{"compound": "Cu2Pd5Te", "space_group": "I4/mmm, #139", "method": "r2SCAN meta-GGA", "formation enthalpy [eV/atom]": -0.14}
{"compound": "Pd3Pt3In", "space_group": "P63/m", "method": "r2SCAN meta-GGA", "mean Pd Bader volume [Å^3]": 14.9, "mean Pt Bader volume [Å^3]": 17.5, "mean In Bader volume [Å^3]": 13.1}
{"compound": "Pd14NiMg", "space_group": "Amm2, #38", "method": "r2SCAN meta-GGA", "volume magnetization μ0M [T]": 0.26, "spin polarization at the Fermi level [%]": -69}
{"compound": "GaAgMg6Ba2", "space_group": "R-3m, #166", "method": "r2SCAN meta-GGA", "Ba 5p PDOS per atom integrated over occupied states": 6.0, "normalized first moment of the occupied Ba 5p projected density of states about EF [eV]": -14.40, "Ag 4d PDOS per atom integrated over occupied states": 9.9, "normalized first moment of the occupied Ag 4d projected density of states about EF [eV]": -5.59, "Ga 4s PDOS per atom integrated over occupied states": 1.7, "normalized first moment of the occupied Ga 4s projected density of states about EF [eV]": -6.23}